Computed values

Q: What does HSE06 give for ZnSn(SO4)3 (space group R3c)?
A: The calculated min. direct gap is 4.59 eV, the calculated band-gap energy (incl. SOC) is 4.59 eV and the calculated minimum vertical band gap in the presence of SOC is 4.59 eV.

Task: estimate the HSE06 result for rhombohedral RbIrS₂ (space group R3̄m, No. 166).
Answer: calculated min. direct gap 2.48 eV, calculated band-gap energy (incl. SOC) 2.31 eV and calculated minimum vertical band gap in the presence of SOC 2.47 eV

Task: estimate the HSE06 result for monoclinic RbReO₃S (space group P2₁/c, No. 14).
Answer: calculated min. direct gap 3.87 eV, calculated band-gap energy (incl. SOC) 3.83 eV and calculated minimum vertical band gap in the presence of SOC 3.83 eV

Task: estimate the HSE06 result for monoclinic Sr₂PdTeO₆ (space group C2/m, No. 12).
Answer: calculated min. direct gap 3.22 eV, calculated band-gap energy (incl. SOC) 3.23 eV and calculated minimum vertical band gap in the presence of SOC 3.23 eV

Q: What does HSE06 give for MnSc3Se6 (space group R-3)?
A: The calculated min. direct gap is 0.53 eV.

Q: What does HSE06 give for CaAgTi(PO4)3 (space group R3c)?
A: The calculated min. direct gap is 2.14 eV.

Task: estimate the HSE06 result for tetragonal Zr₂Pt₂InSb (space group I4̄2d, No. 122).
Answer: calculated min. direct gap 1.27 eV, calculated band-gap energy (incl. SOC) 1.16 eV and calculated minimum vertical band gap in the presence of SOC 1.16 eV

Q: What does HSE06 give for KAlPH (space group P63mc)?
A: The calculated min. direct gap is 3.68 eV and the calculated band-gap energy (incl. SOC) is 3.09 eV.

Task: estimate the HSE06 result for monoclinic ScRhO₃ (space group P2₁/c, No. 14).
Answer: calculated min. direct gap 2.97 eV and calculated band-gap energy (incl. SOC) 2.96 eV

Q: What does HSE06 give for monoclinic Li₂NpTiS₄ (space group P2/m, No. 10)?
A: The calculated min. direct gap is 0.46 eV.

Q: What does HSE06 give for GaVO4 (space group Pnc2)?
A: The calculated min. direct gap is 3.49 eV and the calculated band-gap energy (incl. SOC) is 3.41 eV.

Task: estimate the HSE06 result for trigonal K₃Li₂RhF₉ (space group P3̄m1, No. 164).
Answer: calculated min. direct gap 2.22 eV